Computed values

PBE run on Sm₂RuAl₃ (P6₃/mmc), no spin finished: ρ = 6.66 g/cc, DOS at EF = 0.46 per eV per atom
r2SCAN run on KIn₃S₄ (I422) finished: magnetic moment per atom = 0.0 μB per atom